crystal, symmetry, system, functional, remark, result
Sr3Co2O5Cl2, I4/mmm, -1% biaxial strain in the (001) plane, PBEsol, doubtful, magnetic moment 0.24 Bohr magnetons per atom
Al4HfZrC5, R3m, -, MACE-MPA-0 (machine-learned potential), -, formation energy from the elements -0.44 eV per atom
Cu2AlSn, P-6m2, constrained to the Au2AlSn lattice, LDA, doubtful, DOS within ~0.2 eV of EF 0.336 states/eV per atom
ordered Ni3Ge0.5Si0.5, P4/mmm, +2% [001] uniaxial strain, PET-OMat-S (machine-learned potential), -, cell volume per atom 11.1 A^3/atom
ordered Zn0.5Cd0.5Ga2O4, F-43m, "biaxial ε∥ = -3%, (001) plane", HSE06@PBE, -, calculated VBM–CBM gap 3.66 eV
TlInN2, P3m1, "biaxial ε∥ = +1%, (10-10) plane", PET-MAD-S 1.6 (machine-learned potential), -, cell volume per atom 16.7 A^3/atom
GeSb2S4, -, "isolated sheet, constrained to the GeSb2Se4 lattice", LDA, -, calculated VBM–CBM gap 0.00 eV
IrMoO5, Amm2, "biaxial ε∥ = +3%, (001) plane", PBE, -, lattice parameter along the a axis 3.898 Å; cell length b 4.062 Å; lattice parameter c 12.34 Å; crystal density 6.260 g/cm^3; mean nearest-neighbor separation 1.929 Å; distance from oxygen to the closest atom in its first coordination shell 1.780 Å